Calculated properties

compound & case & method & Hf-Cl bond order (Wiberg) & lowest Hf–OH Wiberg bond index & greatest Wiberg bond index from Hf to a hydroxido ligand & Hf–O(water) Wiberg bond order \\
\hline
[HfCl(OH)$_4$(H$_2$O)]⁻ in aqueous solution & singlet octahedral complex & ωB97M-V/SMD//B3LYP-D4 with no outer waters & 0.51 & 0.72 & 0.82 & 0.27 \\